r2SCAN+rVV10 gives ordered AlSb₀.₂₅As₀.₇₅(100) in No. 215 (top layer half a layer of Al, then 2 As, from the bulk band edges) an ionization potential of 5.70 eV.

r2SCAN+rVV10 predicts that Hg₂Cd₂ZnSe₅(001) in No. 119 (top layer half a layer of Hg, then Se and Cd, from the bulk band edges) has an ionization potential of 5.42 eV.

hybrid DFT (HSE06) predicts that monoclinic potassium yttrium tungstate(22-1) (top layer half a layer of O, then O, KWO, half a layer of O and YO, from the bulk band edges) has an ionization potential of 8.70 eV.

hybrid DFT (HSE06) predicts that Ca₄SbAsO(110) in No. 107 (top layer half a layer of Ca, then Ca₂SbAsO, from the bulk band edges) has an ionization potential of 2.78 eV.